According to r2SCAN+U, CoZnO₃ (C2/c, #15) (at 300 K) has a 50% thermal conductivity accumulation frequency at 100 nm grain size of 73 cm⁻¹ and a 90% thermal conductivity accumulation frequency at 100 nm grain size of 212 cm⁻¹.
According to r2SCAN+rVV10, AcNaS₂ (I4₁/amd, #141) (at 300 K) has a 50% thermal conductivity accumulation frequency at 100 nm grain size of 47 cm⁻¹ and a 90% thermal conductivity accumulation frequency at 100 nm grain size of 185 cm⁻¹.
According to r²SCAN, yttrium borate (Cmcm, #63) (at 300 K) has a 50% thermal conductivity accumulation frequency at 100 nm grain size of 96 cm⁻¹ and a 90% thermal conductivity accumulation frequency at 100 nm grain size of 265 cm⁻¹.
At the r²SCAN level, calcium thiogallate (Fddd, #70) (at 300 K) shows a 50% thermal conductivity accumulation frequency at 100 nm grain size of 50 cm⁻¹ and a 90% thermal conductivity accumulation frequency at 100 nm grain size of 112 cm⁻¹.
At the r²SCAN level, cobalt diphosphide (P2₁/c, #14) (at 600 K) shows a 50% thermal conductivity accumulation frequency at 100 nm grain size of 175 cm⁻¹ and a 90% thermal conductivity accumulation frequency at 100 nm grain size of 279 cm⁻¹.
According to r²SCAN, ZrCa₆S₈ (Fm3̄m, #225) (at 300 K) has a 50% thermal conductivity accumulation frequency at 100 nm grain size of 93 cm⁻¹ and a 90% thermal conductivity accumulation frequency at 100 nm grain size of 217 cm⁻¹.
At the r2SCAN+rVV10 level, SnCa₂Te₃ (Immm, #71) (at 300 K) shows a 50% thermal conductivity accumulation frequency at 100 nm grain size of 57 cm⁻¹ and a 90% thermal conductivity accumulation frequency at 100 nm grain size of 91 cm⁻¹.
At the r²SCAN level, half-Heusler hafnium nickel tin (F4̄3m, #216) (at 600 K) shows a 50% thermal conductivity accumulation frequency at 100 nm grain size of 89 cm⁻¹ and a 90% thermal conductivity accumulation frequency at 100 nm grain size of 157 cm⁻¹.
At the r²SCAN level, Er₂SrO₄ (Pnma, #62) (at 300 K) shows a 50% thermal conductivity accumulation frequency at 100 nm grain size of 83 cm⁻¹ and a 90% thermal conductivity accumulation frequency at 100 nm grain size of 163 cm⁻¹.
At the r2SCAN+rVV10 level, CuAsO₄ (C2/m, #12) (at 600 K) shows a 50% thermal conductivity accumulation frequency at 100 nm grain size of 150 cm⁻¹ and a 90% thermal conductivity accumulation frequency at 100 nm grain size of 370 cm⁻¹.
According to r²SCAN, Zn₂GeSiN₄ (P2₁, #4) (at 600 K) has a 50% thermal conductivity accumulation frequency at 100 nm grain size of 98 cm⁻¹ and a 90% thermal conductivity accumulation frequency at 100 nm grain size of 182 cm⁻¹.
According to r²SCAN, MoSmO₄F (P2₁/c, #14) (at 600 K) has a 50% thermal conductivity accumulation frequency at 100 nm grain size of 53 cm⁻¹ and a 90% thermal conductivity accumulation frequency at 100 nm grain size of 791 cm⁻¹.
According to r²SCAN, TiMg₆O₈ (Fm3̄m, #225) (at 300 K) has a 50% thermal conductivity accumulation frequency at 100 nm grain size of 143 cm⁻¹ and a 90% thermal conductivity accumulation frequency at 100 nm grain size of 366 cm⁻¹.
At the r²SCAN level, antiperovskite BiMg₃N (at 600 K) shows a 50% thermal conductivity accumulation frequency at 100 nm grain size of 84 cm⁻¹ and a 90% thermal conductivity accumulation frequency at 100 nm grain size of 312 cm⁻¹.
According to r²SCAN, ScY₃S₆ (P2₁/m, #11) (at 300 K) has a 50% thermal conductivity accumulation frequency at 100 nm grain size of 71 cm⁻¹ and a 90% thermal conductivity accumulation frequency at 100 nm grain size of 161 cm⁻¹.
According to r2SCAN+rVV10, MgCaSrP₂ (Cmc2₁, #36) (at 300 K) has a 50% thermal conductivity accumulation frequency at 100 nm grain size of 69 cm⁻¹ and a 90% thermal conductivity accumulation frequency at 100 nm grain size of 217 cm⁻¹.